Simulation summary

Formula, Case, Functional, r(Br-Cl) [angstrom]
gaseous BrCl⁺, "doublet, cation of: bromine monochloride", ωB97X-D3(BJ), 2.030